First-principles data

| compound | space group | case | functional | smallest vertical quasi-particle gap at the G₀W₀ level with an r²SCAN reference [eV] | energy difference between the lowest direct and fundamental quasiparticle gaps (G₀W₀, r²SCAN starting point) [eV] |
|---|---|---|---|---|---|
| orthorhombic Zn3As2O6 | Pbam | start: r²SCAN | G0W0 from r²SCAN | 5.90 | 0.00 |